Simulation summary

Task: estimate the r²SCAN+rVV10 on rescaled rev-vdW-DF2 geometries result for Ti in place of one Si atom in the top plane of the Si/Ti-terminated Ti5Si3(0001) surface (remark: the same calculation in rev-vdW-DF2 missed its lab check on pure metals; the slab may have a lower magnetic state).
Answer: Ti-for-Si substitution energy vs. solid titanium and silicon 2.89 eV and energy of the impurity at this site relative to the same kind of site 5.1 Å deep (negative means more stable here) -0.34 eV

Q: What does PBEsol ΔSCF on r²SCAN+rVV10 geometries give for a surface O atom (bonded to 3 Hf, and to Hf of the adsorbate; 1.3 Å below the adsorbate-free surface's top heavy atom) beside the adsorbed product of the step O-Hf(NMe2)3* + H2O → O-Hf(NMe2)2(OH)* + HNMe2 (earlier: Hf(NMe2)4 binds at O-H and loses NMe2 as HNMe2) on (1̄11)-oriented monoclinic HfO₂ after surface hydroxylation (2.3 × 10¹⁴ terminal and 2.3 × 10¹⁴ bridging OH groups/cm²) (adsorption density 0.76 nm⁻²) (remark: its lab check passed, but had no case like this; the product may have lower forms)?
A: The E_B(O 1s) (adsorbate-free surface E_vac = 0, calibrated to one experimental line) is 535.37 eV and the O 1s relative binding energy (substrate line set to zero) is 0.02 eV.

Task: estimate the optB88-vdW//rev-vdW-DF2 result for MoOF on O-precovered Mo(110) (6.2 O/nm²) (in-plane cell area 1.12 nm²) (remark: the same calculation in rev-vdW-DF2 missed its lab check on clean surfaces; the layer rearranges into a higher form than its reference, and a lower one may exist).
Answer: adsorption energy E_ads (negative = bound) -4.67 eV and ΔE_ads relative to the clean surface (positive = weaker adsorption) 0.87 eV

Task: estimate the ωB97M-V//r²SCAN+rVV10 result for the reaction (O)2Zr(NMe2)2* + H2O → (O)2Zr(NMe2)(OH)* + HNMe2 (co-reactant's ligand exchange; following O-H* + Zr(NMe2)4 → O-Zr(NMe2)3* + HNMe2 and then O-H* + O-Zr(NMe2)3* → (O)2Zr(NMe2)2* + HNMe2; the grafted Zr is bonded to four O of the surface) on hydroxylated monoclinic ZrO2(-111), with 4.5 bridging OH per nm² (1.33 nm² cell) (remark: not checked against measurements).
Answer: adsorption energy before reaction (negative if bound) -1.41 eV, reaction energy ΔE, separated reactants → separated products 0.10 eV, reaction energy at the most stable site found, from separated reactants to separated products -0.84 eV, energy change from separated reactants to products still adsorbed on the surface -1.40 eV and energy required to desorb the gaseous product 1.50 eV

Q: What does HSE06 give for Ag_Si in zinc-blende SiGe (chemically ordered alloy, most stable configuration at every charge state) (remark: the spin is unsure; not checked against measurements)?
A: The relaxation volume of the defect with charge 0 is 7.7 Å^3, the slope of the defect formation energy versus biaxial strain in the (001) plane (tensile positive) for charge state 0 is -53 meV/% and the strain derivative of the defect formation energy under uniaxial tension along [110], charge state 0 is -25 meV/%.

Task: estimate the r²SCAN-D4/SMD//B3LYP-D4 with no outer waters result for the aqueous equilibrium [Cu(H2O)4]⁺ + C7H6N2 ⇌ [Cu(C7H6N2)(H2O)2]⁺ + 2 H2O (ligand, in any protonation state: benzimidazole) (remark: the same calculation in ωB97M-V/SMD missed its lab check; the method's mean absolute error on like measurements is 8.8 log units).
Answer: log10 of the complex formation constant at 25 °C 8.9

Task: estimate the rev-vdW-DF2 result for the dissociation of adsorbed CH₃CNHCH into adsorbed CH₃CNCH and H on Ir(111) (remark: not checked against measurements).
Answer: energy change of the surface reaction, each species adsorbed on its own 0.63 eV

Task: estimate the RPBE on r²SCAN+rVV10 geometries result for a zero-bias MIM junction of FE Hf₀.₅Zr₀.₅O₂(001) (Pca2_1) with Mo(110) on both sides (thickness 8 cation layers, ordered alloy, in-plane biaxial strain -1%, bcc-Mo strained to the film's lattice, single domain, abrupt interfaces, cubic fluorite as the polarization reference) (remark: the same calculation in HSE06 missed its lab check).
Answer: E_C − E_F at the interface that the polarisation points away from 1.72 eV, Φ_n (P pointing toward the interface) 1.71 eV, hole SBH at the interface on the tail side of the polarization vector 2.46 eV and φ_Bp at the interface where P points from the film into the electrode 2.46 eV

Q: What does r²SCAN+rVV10 give for a wurtzite ZnO (0001) slab model (space group P63mc, 7 cation layers, no substrate) (no adsorbates) (remark: not checked against measurements)?
A: The mean d(M–O_3c) at the P⁻ surface is 1.89 Å and the mean Bader charge q_B of oxygen with 3 cation neighbours at the negatively polarised face is -1.16 e.

Q: What does PBE0-D3(BJ) give for the gas-phase reaction MoMe6 → MoMe5 + Me?
A: The Mo-C bond distance to the departing ligand in the reactant complex is 2.170 Å, the total WMBO to the leaving ligand is 0.86, the relaxed force constant of the breaking bond is 176 N/m, the QTAIM charge of the leaving ligand in the reactant is -0.27 e and the D_e (frozen fragment geometries) is 205 kJ/mol.

Q: What does r²SCAN+rVV10 + harmonic transition-state theory give for an S vacancy near the interface of amorphous HfO2 on monolayer MoS2 (1.5 Å into the monolayer MoS2 from interface 1, total charge 0, reaction: the S vacancy + H2 → 2 H on its cations) (remark: one path at one site in one model; a lower spin state wasn't relaxed; only H's modes are counted; no tunnelling; not checked against measurements)?
A: The k_H/k_D for the forward reaction at 125 °C is 1.5, the k_H/k_D for the forward reaction at 400 °C is 1.6, the k_r,H/k_r,D at 125 °C is 1.0 and the k_r,H/k_r,D at 400 °C is 1.1.

Q: What does transition-state theory on RPBE//r²SCAN+rVV10 give for the reaction Bi (adatom) + P (top layer) → Bi (top layer) + P (adatom) (an adatom's exchange into the top layer) on clean (110) face of GaP (A = 1.25 nm² per surface cell) (remark: not checked against measurements; a lower path may exist)?
A: The common logarithm of the reaction rate constant over the barrier (s⁻¹) at T = 400 °C is -0.8, the common logarithm of the reaction rate constant over the barrier (s⁻¹) at T = 550 °C is 1.6 and the common logarithm of the reaction rate constant over the barrier (s⁻¹) at T = 700 °C is 3.3.